SSb2Te2, 2D sheet; HSEsol; calculated band gap 1.0 eV
rhombohedral AlBiO3; HSE06@PBE; calculated band gap 4.0 eV